First-principles data

formula, space group, system, method, lowest optical phonon frequency at Γ (imaginary shown as negative) [cm⁻¹]
LaTaO4, I41/a, "+3.6% biaxial strain in the (001) plane, other dimensions held", DFT-r2SCAN, 83.37
BaSnN2, P4/nmm, -, DFT-PBEsol, 79.30
Zr₃Ti₃Ge₂As, P6̄2m, -1% isotropic strain within the (0001) plane, DFT-r2SCAN, 142.4
wurtzite CdTe, P63mc, -, DFT (LDA), 26.59
GaAl6P6As, R3m, -, DFT-r2SCAN, 49.83
Ti₂CuAl₉, P3̄m1, -, HSE12s, 39.78
GaAl3P3Sb, Amm2, -, DFT-PBEsol, 49.81
Al₅N₂As₃, Imm2, -, DFT-PBEsol, 85.98